Simulation summary

reaction Rh(C2H4)2(Cp)* → Rh(C2H4)2* + (Cp)* on Rh(111) precovered with 5.1 O per nm², in-plane cell area 1.57 nm² by harmonic transition-state theory on r2SCAN+rVV10//rev-vdW-DF2 (remark: the same calculation in rev-vdW-DF2 missed its lab check on clean surfaces' barriers; the energy of spin polarization is rev-vdW-DF2's; any barrier to entering the layer is left out; only an estimate, as no saddle converged; the slab's lower magnetic state isn't used; may be too fast, as any rise to the separated fragments isn't counted) → log10 of the reactive sticking probability at 300 °C, assuming no blocking by the layer 0.0
the reaction H2O* → OH* + H* on Mo(110) precovered with 2.3 acac per nm², 1.75 nm² cell, acac: acetylacetonate by harmonic transition-state theory on r2SCAN+rVV10//rev-vdW-DF2 (remark: the same calculation in rev-vdW-DF2 missed its lab check on clean surfaces' barriers; the layer has a lower arrangement that the search missed; the barrier may be too high, as the path starts above the reactants' lowest state; any barrier to entering the layer is left out) → log10 of the reactive sticking probability at 300 °C, assuming no blocking by the layer 0.0
H transfer from adsorbed CH₃CH(CH₃)OH to the surface, leaving adsorbed CH₃CH(CH₂)OH, on Ir(111) already bearing 1.9 MeCp ligands per square nanometer, in-plane cell area 1.61 nm² by harmonic transition-state theory on RPBE//rev-vdW-DF2 (remark: any barrier to entering the layer is left out; may be too fast, as any rise to the separated fragments isn't counted) → log10 of the reactive sticking probability at 300 °C, assuming no blocking by the layer -18.2